Ga3AlBAs5 in Cm / PBEsol (remark: without LO-TO splitting) / highest-frequency Γ mode without LO–TO splitting: 596 cm⁻¹
ScPdAuZn in F-43m / PET-OMAD-S (machine-learned potential) (remark: without LO-TO splitting) / highest-frequency Γ mode without LO–TO splitting: 230 cm⁻¹